r²SCAN predicts that Nb$_{6}$PtCu (space group Pm$\bar{3}$) has an average partial charge on niobium by Bader partitioning of 0.52 e, an average partial charge on platinum by Bader partitioning of -2.10 e and an average partial charge on copper by Bader partitioning of -0.99 e.

r²SCAN predicts that Li$_{2}$Rh$_{2}$P (space group P4/mbm) has an average partial charge on lithium by Bader partitioning of 0.87 e, an average partial charge on rhodium by Bader partitioning of -0.76 e and an average partial charge on phosphorus by Bader partitioning of -0.22 e.